Simulation summary

formula, symmetry, theory, Fermi-level density of states [per eV per atom]
LaMg3Pd, "P21/m, #11", DFT (r2SCAN), 0.46
Al5Fe2Zr, "Cmme, #67", DFT (r2SCAN), 0.50